Crystal & Space group & Case & Theory & Result \\
\hline
Hf2CoGe & P21/m & - & HSE06 & formation enthalpy -0.47 eV atom⁻¹ \\
MgCdSSe & R3m & +1.5% [0001] uniaxial strain, lateral dimensions fixed & PBEsol & strain energy 1.505 meV/atom; uniaxial normal stress (compression negative) 1.265 GPa \\